Al₂Cu₂NiMn [P4/mmm, No. 123] by r2SCAN -> lowest energy among non-FM spin configurations, referenced to FM -15 meV per magnetic atom
W₂NiO₇ [P-1, No. 2] by r2SCAN+U+rVV10 -> lowest energy among non-FM spin configurations, referenced to FM -4 meV per magnetic atom
Nb₂Fe₂Lu₂Sr₃As₂N₆S [I4/mmm, No. 139] by r2SCAN -> lowest energy among non-FM spin configurations, referenced to FM -337 meV per magnetic atom
AgHg2FeTe4 [I-42m] by r2SCAN+rVV10 -> lowest energy among non-FM spin configurations, referenced to FM -110 meV per magnetic atom
MnLa₂BaO₆ [Cmcm, No. 63] by r2SCAN+U -> lowest energy among non-FM spin configurations, referenced to FM -44 meV per magnetic atom
Fe₂NiO₄ [I2₁2₁2₁, No. 24] by r2SCAN+U -> lowest energy among non-FM spin configurations, referenced to FM -185 meV per magnetic atom